r2SCAN+rVV10 gives a bilayer of GaSe-type In2SSe (Se-In-In-S from the bottom) on GaSe-type In2SSe (S-In-In-Se from the bottom) in AbbA AbbA stacking (sites labeled bottom to top, uppercase for anions and lowercase for cations) (remark: not checked against measurements) a ΔE_stack w.r.t. AbbA BccB of 78.73 meV per unit cell and an interlayer distance between facing atomic planes of 3.861 angstrom.